DFT results

| crystal | space group | system | theory | remark | result |
|---|---|---|---|---|---|
| anatase (TiO2) | - | Ni interstitial (Ni_i) | r2SCAN | a lower state may be missing | unpaired electrons (charge +4) 2; unpaired electrons (charge +3) 1; unpaired electrons (charge +1) 1; local moment on the Ni atom (charge +4, in its PAW sphere) 1.08 μB; local moment on the Ni atom (charge +3, in its PAW sphere) 0.81 μB; local moment on the Ni atom (charge +1, in its PAW sphere) 0.88 μB |
| gas-phase reaction AlH2(N(CH3)2) → AlH3 + CH3NCH2 | - | - | transition-state theory on ωB97M-V//PBE0-D3(BJ) with Lindemann falloff | this method missed its lab check on main-group rates; the saddle lies below the separated products | log10 of the rate constant in s⁻¹ (300 °C, in 100 Pa of N2) -1.3 |
| Si(100)-(2×1), with one H on each dimer atom | - | etch step (*Si)2(*SiH)SiF + HF(g) → (*Si)2SiF2 + *SiH2 (HF breaking the Si-Si dimer bond; doped with As; As in place of a subsurface Si, two bonds from the site), 1.18 nm² cell | transition-state theory on HSE06-D3(BJ)//r2SCAN+rVV10 | r2SCAN+rVV10 missed its lab check on barriers; a state is metallic, and so sensitive to the k-mesh; for very heavy doping, and the dopant's effect is uncertain by about 0.1 eV; its electronic state is in doubt | log10 of the rate of crossing the barrier in s⁻¹ (from the gas at 1 Torr, per free site, 25 °C) -17.5; log10 of the rate of crossing the barrier in s⁻¹ (from the gas at 1 Torr, per free site, 250 °C) -8.6; log10 of the rate of crossing the barrier in s⁻¹ (from the gas at 1 Torr, per free site, 600 °C) -3.8; log10 of the rate constant of crossing the barrier in s⁻¹ (from the adsorbed state, 25 °C) -12.9; log10 of the rate constant of crossing the barrier in s⁻¹ (from the adsorbed state, 250 °C) -2.1; log10 of the rate constant of crossing the barrier in s⁻¹ (from the adsorbed state, 600 °C) 3.7 |
| α-Al2O3 | - | N interstitial (N_i), μi = μi(pure element) for every species | rev-vdW-DF2 with HSE06 band edges | a lower state may be missing; not checked against measurements | formation energy with Fermi level in mid gap 6.91 eV; most stable charge with Fermi level in mid gap -1 e |
| gas-phase bond fission of Co(O)H2 yielding Co(O)H + H | - | - | B2GP-PLYP-D3(BJ)//ωB97X-D3(BJ) | not checked against measurements; the double hybrid and the other functionals disagree; spin-contaminated; a species has a lower, rearranged form; the neutral has a lower form | bond dissociation energy at 0 K 0.14 eV |
| amorphous In-Zn oxide (In:Zn = 1:3) | - | Zn atom (neighbours O at 1.94, 1.96 and 2.03 Å; H at 1.64 Å; nearest metal Zn at 2.79 Å; 1.64 Å from the defect) at an O vacancy holding two H (charge 0; as two H on metals; the missing O was bonded to 2 In and 2 Zn; nearest metals Zn at 1.9 Å, Zn at 2.3 Å, In at 2.4 Å, In at 2.6 Å and Zn at 2.7 Å) | r2SCAN | such values missed their lab check; a learned potential made the glass; includes a lasting rearrangement of the glass | quadrupole coupling C_Q of ⁶⁷Zn 30.3 MHz; field-gradient asymmetry η 0.51 |
| the reaction CH3N(C)CH2CH(CH3)O* + O* → CH3N(C)CH2CH(CH2)O* + OH* on Ni(111) | - | - | r2SCAN+rVV10//rev-vdW-DF2 | the same calculation in rev-vdW-DF2 missed its lab check | activation barrier from the separately adsorbed reactants 1.72 eV |
| the aqueous reaction HF + SiF2(OH)2 → H2O + SiF3(OH) | - | undissociated molecules at 1 mol/L in pure water, no explicit solvent | LC-ωPBE-D3(BJ)/SMD//B3LYP-D4 | checked against only a few measurements; the continuum hydrates HF too weakly | Gibbs energy of reaction at 25 °C -18.0 kJ/mol |
| gas-phase reaction SCl → S + Cl | - | - | CCSD(T)//PBE0-D3(BJ) | not checked against measurements | bond dissociation enthalpy at 298 K 267.8 kJ/mol |
| cubic W | Im-3m | I diffusing interstitially, exposed to I2 at 1 bar, extrapolated from infinite dilution, ignoring compound formation | r2SCAN + harmonic transition-state theory | not checked against measurements; the small cell strains the interstitial, raising its energy; the small cell strains the saddle, raising its energy | log10 of the permeability in atoms/(m s) (100 °C) -188.1; log10 of the permeability in atoms/(m s) (400 °C) -96.7; log10 of the permeability in atoms/(m s) (800 °C) -54.3 |
| zinc-blende GaAs | F-43m | vacancy-O pair (V_Ga–O_As), charge -1, spin 1/2, about Cs symmetry, nucleus: As with 4 Ga at 2.45 to 2.47 Å, 4.16 Å from the atom with the most spin, mean of 2 alike, the higher in isotropic coupling's size of 2 such | HSE06 | the isotropic part lacks core polarization; in a test radical the isotropic part was over 25% off the all-electron value | isotropic ⁷⁵As hyperfine coupling a 9.60 MHz; axial ⁷⁵As hyperfine coupling b (A∥ = a + 2b) 9.93 MHz |
| bismuth-doped HfO2 in the polar Pca2_1 phase, Bi on 12.5% of cation sites with compensating V_O on 3.12% of O sites | - | zero external stress, random alloy modelled by one Hf28Bi4O62 SQS | LDA | - | mean static permittivity (at fixed strain) 24.5; static permittivity along the long axis a (at fixed strain) 22.0; static permittivity along b (at fixed strain) 25.3; static permittivity along the polar axis c (at fixed strain) 26.2 |
| hexagonal WC | P-6m2 | free-standing 1.17 nm thick (11-20) film, conduction along [0001] at 300 K, 8 atomic planes thick | r2SCAN | not checked against measurements; magnetic here, unlike the bulk, perhaps spuriously; functionals differ widely on its moments | ballistic conductance per width 6.61 G₀/nm; ballistic conductance per cross-sectional area 0.439 ×10¹⁵ S/m²; ratio to the bulk's ballistic conductance per area 1.98; ratio to the bulk's conductivity (at the same constant relaxation time) 1.61; share of the ballistic conductance in the majority spin channel 65 % |
| aqueous cleavage of the Ti-N bond of Ti(OH)3-NHTi(OH)3 (a cluster model of the oxidised surface of a nitride of Ti) by NH2OH (by its O) | - | 3 additional explicit water molecules, 1 M etchant, pathway in which the metal first binds the incoming group | ωB97M-V/SMD//B3LYP-D4 | this method missed its lab check; no saddle was found, so a constrained structure stands in for it; includes the metal's uptake of water; the metal may hold too few waters; forms with a further bridge, which can be much lower, were left out | Gibbs energy of the third transition state relative to the separated reactants (Ti-N breaks, 25 °C) -3.9 kJ/mol |
| amorphous In-Ga-Zn oxide (In:Ga:Zn = 2:3:1) | - | O atom (neighbours Ga at 1.87 Å (which has 5 O), Ga at 1.87 Å (4 O), In at 2.14 Å (6 O); 2.33 Å from the defect) at interstitial H (charge -1; as H on metal; nearest metals In at 1.8 Å, Ga at 1.8 Å, Zn at 2.8 Å, Ga at 3.0 Å and In at 3.1 Å) | r2SCAN ΔSCF | not checked against measurements; a learned potential made the glass; usually not the lowest form at this charge; without the cell's charged background, about 0.2 eV higher per unit of positive charge | core-level O 1s binding-energy shift (relative to its element's mean in the defect-free film) -0.55 eV |
| Mo(110)-(2×1)-O (θ = 1/2, 3-fold hollow sites) | - | O atom (bonded to C, and to 2 Mo of the surface) of intact adsorbed acetone, at a coverage of 0.89/nm² | RPBE ΔSCF on r2SCAN+rVV10 geometries | - | core-level O 1s binding energy (from the Fermi level, calibrated to one measured line) 532.53 eV |
| m-HfO2 | - | C atom occupying an O lattice site (C_O), charge -1, spin 1/2, on the O site with 4 Hf at a mean 2.20 Å, about C1 symmetry, nucleus: Hf with 6 O at 2.05 to 2.29 Å and 1 C at 2.18 Å, 2.18 Å from the atom with the most spin | DD-PBE0 on HSE06 geometries | this charge is never the stable one; the isotropic part lacks core polarization | isotropic ¹⁷⁷Hf hyperfine coupling a 36.3 MHz; axial ¹⁷⁷Hf hyperfine coupling b (A∥ = a + 2b) 5.34 MHz |
| vitreous GeS2 | - | one Ar atom, min.-energy site, 1 cell, d(center–nearest atom) = 3.77 Å in pristine glass, min. contact d(Ar···S) = 3.76 Å | rev-vdW-DF2 on r2SCAN+rVV10 geometries | not checked against measurements; a learned potential made the glass | solution energy (from the free gas, negative if bound) -0.25 eV |
| cubic CoAl | Pm-3m | O trapped at a vacancy of Al, 1 Co and 4 Al around O, after a single Co atom has migrated from its regular site to one normally occupied by Al | r2SCAN | run without spin, though r2SCAN would give the crystal moments | vibrational energy ħω of O in the fixed host (lowest of three modes) 44 meV; vibrational energy ħω of O in the fixed host (middle of three modes) 50 meV; vibrational energy ħω of O in the fixed host (highest of three modes) 61 meV |
| dissociation of adsorbed SiClI into SiI* and Cl* on Si-terminated TaSi2(10-12) | - | - | optB88-vdW//rev-vdW-DF2 | the same calculation in rev-vdW-DF2 missed its lab check | activation barrier from the adsorbed reactant 0.36 eV |
| wurtzite AlN | P63mc | Ir atom occupying an Al lattice site (Ir_Al) | HSE06 | - | highest stable charge 2 e |
| gas-phase reaction AlMeCl2 → AlMeCl + Cl | - | - | PBE0-D3(BJ) | - | Al-Cl distance to the leaving ligand in the reactant 2.090 Å; total Wiberg-Mayer bond order to the leaving ligand 0.95; relaxed force constant of the bond that breaks 259 N/m; Bader charge on the leaving ligand in the reactant -0.82 e; electronic dissociation energy to unrelaxed fragments 493 kJ/mol |
| gas-phase reaction YFCl2 → YCl2 + F | - | - | ωB97M-V//PBE0-D3(BJ) | not checked against measurements | bond dissociation enthalpy at 298 K 664.2 kJ/mol; Gibbs energy of reaction at 298 K and 1 bar 626 kJ/mol; Gibbs energy of reaction at 500 K and 1 bar 599 kJ/mol; Gibbs energy of reaction at 700 K and 1 bar 572 kJ/mol |
| amorphous phase of In-Ga-Zn-O with 1:3:2 cation stoichiometry | - | O atom (bonded to 2 Ga and 1 Zn; 2.70 Å from the defect) at interstitial H (charge -1; as H on metal; nearest metals Ga at 1.6 Å, Zn at 2.0 Å, Ga at 2.6 Å, Ga at 2.9 Å and Ga at 3.0 Å) | r2SCAN | such values missed their lab check; a learned potential made the glass; usually not the lowest form at this charge | quadrupole coupling C_Q of ¹⁷O 3.73 MHz; field-gradient asymmetry η 0.65 |